DFT results

Compound & Space group & Case & Functional & Remark & Result \\
\hline
baddeleyite (zirconium(IV) oxide) & - & vanadium-on-zirconium substitution, charge +2, spin 1/2, about C1 symmetry, nucleus: O with 1 V at 1.85 Å and 3 Zr at 2.32 to 2.89 Å, 2.42 Å from the atom with the most spin & r2SCAN on HSE06 geometries & a lower, rearranged state exists; in a test radical the isotropic part was over 25% off the all-electron value & Fermi contact hyperfine coupling a$_{iso}$ of ¹⁷O -27.6 MHz; axial component of the ¹⁷O hyperfine tensor, (A∥ − A$_{iso}$)/2 -20.3 MHz \\
ordered Hf$_{0.5}$Zr$_{0.5}$O$_2$ & Pc, monoclinic & lanthanum-on-zirconium substitution next to a fluorine-on-oxygen substitution (LaZr–FO), polar orthorhombic phase, Hf and Zr in alternate (001) planes, charge -1, spin 1/2, on the O site with 1 Hf and 2 Zr at a mean 2.11 Å, about C1 symmetry, nucleus: O with 2 Zr at 2.01 to 2.21 Å and 1 Hf at 2.08 Å, 2.21 Å from the atom with the most spin & r2SCAN on HSE06 geometries & this charge is never the stable one; in a test radical the isotropic part was over 25% off the all-electron value & Fermi contact hyperfine coupling a$_{iso}$ of ¹⁷O -8.02 MHz; axial component of the ¹⁷O hyperfine tensor, (A∥ − A$_{iso}$)/2 -3.17 MHz \\
antiferrodistortive strontium titanium trioxide & - & technetium-on-titanium substitution (TcTi), charge 0, spin 3/2, about C1 symmetry, nucleus: O with 1 Ti at 1.90 Å, 1 Tc at 2.00 Å and 2 Sr at 2.67 to 2.72 Å, 2.0 Å from the atom with the most spin & HSE06 hybrid DFT & some of the distortion may be the host's own & Fermi contact hyperfine coupling a$_{iso}$ of ¹⁷O 0.79 MHz; axial component of the ¹⁷O hyperfine tensor, (A∥ − A$_{iso}$)/2 1.85 MHz; e²qQ/h for ¹⁷O -2.62 MHz; EFG asymmetry (V$_{xx}$ − V$_{yy}$)/V$_{zz}$ 0.05; spin density integrated over the atom's Voronoi cell 0.079 electrons; N$_p$↑ − N$_p$↓ in the atom's PAW sphere 0.035 electrons \\
monoclinic hafnium(IV) oxide & P2$_1$/c, monoclinic & yttrium-on-hafnium substitution next to a magnesium-on-hafnium substitution (YHf–MgHf), charge 0, spin 1/2, about C1 symmetry, nucleus: O with 3 Hf at 2.06 to 2.12 Å, 2.56 Å from the atom with the most spin & r2SCAN on HSE06 geometries & in a test radical the isotropic part was over 25% off the all-electron value & Fermi contact hyperfine coupling a$_{iso}$ of ¹⁷O -12.0 MHz; axial component of the ¹⁷O hyperfine tensor, (A∥ − A$_{iso}$)/2 -10.7 MHz \\
β-gallium sesquioxide & - & oxygen vacancy next to a zinc-on-gallium substitution (VO–ZnGa), charge 0, spin 1/2, on the O site with 3 Ga at a mean 1.91 Å and the Ga site with 6 O at a mean 2.00 Å, about C1 symmetry, nucleus: O with 3 Ga at 1.85 to 1.91 Å, 3.47 Å from the atom with the most spin & DD-PBE0 on HSE06 geometries & this charge is never the stable one & Fermi contact hyperfine coupling a$_{iso}$ of ¹⁷O -16.2 MHz; axial component of the ¹⁷O hyperfine tensor, (A∥ − A$_{iso}$)/2 -2.02 MHz; e²qQ/h for ¹⁷O 6.94 MHz; spin density integrated over the atom's Voronoi cell 0.018 electrons \\
cubic yttrium sesquioxide & Ia$\bar{3}$, cubic & nitrogen-on-oxygen substitution next to a germanium-on-yttrium substitution (NO–GeY), charge +3, spin 1/2, on the Y site with 6 O at a mean 2.28 Å, about C1 symmetry, nucleus: O with 1 Ge at 1.94 Å and 3 Y at 2.34 to 2.40 Å, 2.87 Å from the atom with the most spin & HSE06 hybrid DFT & - & Fermi contact hyperfine coupling a$_{iso}$ of ¹⁷O -7.40 MHz; axial component of the ¹⁷O hyperfine tensor, (A∥ − A$_{iso}$)/2 -3.40 MHz; e²qQ/h for ¹⁷O -4.66 MHz; EFG asymmetry (V$_{xx}$ − V$_{yy}$)/V$_{zz}$ 0.28; spin density integrated over the atom's Voronoi cell 0.019 electrons; s-orbital spin population in the atom's PAW sphere 0.001 electrons \\
alpha-Al2O3 & R-3c & Ru on Al's site, charge +2, spin 3/2, about C3 symmetry, nucleus: O with 1 Ru at 1.89 Å and 3 Al at 1.91 to 2.06 Å, 1.89 Å from the atom with the most spin, mean of 3 alike & PBEsol on HSE06 geometries & - & Fermi contact hyperfine coupling a$_{iso}$ of ¹⁷O -2.48 MHz; axial component of the ¹⁷O hyperfine tensor, (A∥ − A$_{iso}$)/2 5.68 MHz; e²qQ/h for ¹⁷O -2.99 MHz; spin density integrated over the atom's Voronoi cell 0.208 electrons \\
bixbyite In2O3 & Ia-3 & N on O's site next to Ti on In's site, charge +3, spin 1/2, on the In site with 6 O at a mean 2.19 Å, about C1 symmetry, nucleus: O with 4 In at 2.11 to 2.27 Å, 3.41 Å from the atom with the most spin & HSE06 hybrid DFT & - & Fermi contact hyperfine coupling a$_{iso}$ of ¹⁷O -2.74 MHz; axial component of the ¹⁷O hyperfine tensor, (A∥ − A$_{iso}$)/2 -2.35 MHz; e²qQ/h for ¹⁷O 1.96 MHz; EFG asymmetry (V$_{xx}$ − V$_{yy}$)/V$_{zz}$ 0.56; spin density integrated over the atom's Voronoi cell 0.013 electrons; N$_p$↑ − N$_p$↓ in the atom's PAW sphere 0.011 electrons \\
monoclinic indium gallium zinc oxide (InGaZnO$_4$) & P2/m, monoclinic & indium vacancy next to a tungsten-on-indium substitution (VIn–WIn), Ga and Zn ordered in rows, charge -1, spin 1/2, on the In site with 6 O at a mean 2.19 Å and the In site with 6 O at a mean 2.19 Å, about C1 symmetry, nucleus: O with 1 W at 2.03 Å, 1 Zn at 2.03 Å and 2 In at 2.21 to 2.22 Å, 2.03 Å from the atom with the most spin & HSE06 hybrid DFT & sensitive to the k-mesh & Fermi contact hyperfine coupling a$_{iso}$ of ¹⁷O -5.09 MHz; axial component of the ¹⁷O hyperfine tensor, (A∥ − A$_{iso}$)/2 -4.24 MHz; e²qQ/h for ¹⁷O 1.00 MHz; EFG asymmetry (V$_{xx}$ − V$_{yy}$)/V$_{zz}$ 0.78; spin density integrated over the atom's Voronoi cell 0.041 electrons; N$_p$↑ − N$_p$↓ in the atom's PAW sphere 0.007 electrons \\
rock-salt magnesium monoxide & - & oxygen vacancy next to a titanium-on-magnesium substitution (VO–TiMg), charge -1, spin 3/2, about C4v symmetry, nucleus: O with 6 Mg at 2.06 to 2.15 Å, 3.57 Å from the atom with the most spin, mean of 4 alike & DD-PBE0 on HSE06 geometries & - & Fermi contact hyperfine coupling a$_{iso}$ of ¹⁷O -7.25 MHz; axial component of the ¹⁷O hyperfine tensor, (A∥ − A$_{iso}$)/2 -1.02 MHz; e²qQ/h for ¹⁷O 0.26 MHz; spin density integrated over the atom's Voronoi cell 0.020 electrons \\
α-quartz SiO2 & P3221 & Tc on Si's site, charge 0, spin 1/2, about C2 symmetry, nucleus: O with 1 Si at 1.62 Å and 1 Tc at 1.85 Å, 1.85 Å from the atom with the most spin, mean of 2 alike & PBEsol on HSE06 geometries & the ground state is unsure & Fermi contact hyperfine coupling a$_{iso}$ of ¹⁷O 1.06 MHz; axial component of the ¹⁷O hyperfine tensor, (A∥ − A$_{iso}$)/2 -9.92 MHz; e²qQ/h for ¹⁷O -3.92 MHz; spin density integrated over the atom's Voronoi cell 0.062 electrons \\
rutile SnO2 & P42/mnm & Os on Sn's site, charge +1, spin 3/2, about D2h symmetry, nucleus: O with 3 Sn at 2.05 to 2.07 Å, 4.24 Å from the atom with the most spin, mean of 8 alike & DD-PBE0 on HSE06 geometries & - & Fermi contact hyperfine coupling a$_{iso}$ of ¹⁷O -0.55 MHz; axial component of the ¹⁷O hyperfine tensor, (A∥ − A$_{iso}$)/2 -0.27 MHz; e²qQ/h for ¹⁷O 6.65 MHz; spin density integrated over the atom's Voronoi cell 0.003 electrons \\
zircon-type hafnium(IV) silicate & - & silicon antisite on the hafnium site next to a fluorine-on-oxygen substitution (SiHf–FO), charge 0, spin 1/2, about C1 symmetry, nucleus: O with 1 Si at 1.61 Å and 1 Hf at 2.04 Å, 2.49 Å from the atom with the most spin & HSE06 hybrid DFT & - & Fermi contact hyperfine coupling a$_{iso}$ of ¹⁷O -27.4 MHz; axial component of the ¹⁷O hyperfine tensor, (A∥ − A$_{iso}$)/2 -5.88 MHz; e²qQ/h for ¹⁷O -3.28 MHz; EFG asymmetry (V$_{xx}$ − V$_{yy}$)/V$_{zz}$ 0.40; spin density integrated over the atom's Voronoi cell 0.042 electrons; s-orbital spin population in the atom's PAW sphere 0.003 electrons \\
rutile germanium(IV) oxide & - & gallium-on-germanium substitution next to a gallium-on-germanium substitution (GaGe–GaGe), charge 0, spin 1, about Cs symmetry, nucleus: O with 2 Ge at 1.96 to 2.02 Å and 1 Ga at 2.08 Å, 3.0 Å from the atom with the most spin & DD-PBE0 on HSE06 geometries & - & Fermi contact hyperfine coupling a$_{iso}$ of ¹⁷O -27.0 MHz; axial component of the ¹⁷O hyperfine tensor, (A∥ − A$_{iso}$)/2 -63.4 MHz; e²qQ/h for ¹⁷O -11.8 MHz; spin density integrated over the atom's Voronoi cell 0.832 electrons \\
rutile titanium(IV) oxide & - & rhenium-on-titanium substitution (ReTi), charge 0, spin 3/2, about D2h symmetry, nucleus: O with 2 Ti at 1.95 Å and 1 Re at 2.00 Å, 2.0 Å from the atom with the most spin, mean of 4 alike & r2SCAN on HSE06 geometries & in a test radical the isotropic part was over 25% off the all-electron value & Fermi contact hyperfine coupling a$_{iso}$ of ¹⁷O -2.99 MHz; axial component of the ¹⁷O hyperfine tensor, (A∥ − A$_{iso}$)/2 1.97 MHz \\
zircon-type ZrSiO$_4$ & - & hydrogen in an interstitial position next to the oxygen vacancy (H$_\text{i}$–V$_\text{O}$), charge -2, spin 1/2, about C1 symmetry, nucleus: O with 1 Si at 1.62 Å and 2 Zr at 2.19 to 2.21 Å, 3.71 Å from the atom with the most spin & PBEsol on HSE06 geometries & - & Fermi contact hyperfine coupling a$_{iso}$ of ¹⁷O -5.28 MHz; axial component of the ¹⁷O hyperfine tensor, (A∥ − A$_{iso}$)/2 -2.07 MHz; e²qQ/h for ¹⁷O -2.51 MHz; spin density integrated over the atom's Voronoi cell 0.036 electrons \\